Computed values

Crystal  Symmetry  Case  Method  Remark  Theoretical energy band gap [eV]
AgAu₂W  P4/mmm, No. 123  -  DFT-LDA  -  0.00
In2Ge2Te7  Fd-3m  -  TM  -  0.00
F₆KRbZr  P312, No. 149  -  DFT-LDA  doubtful: it relaxed to a cell whose proportions differ from the given one's by over 8%  6.85
Pb₅S₂SnTe₄  Pm, No. 6  (100)-plane biaxial strain: -3.6%  r2SCAN meta-GGA  -  0.47